Computed values

Task: estimate the PBEsol result for AuPtLaZn (space group R3m).
Answer: formation energy -0.7 eV/atom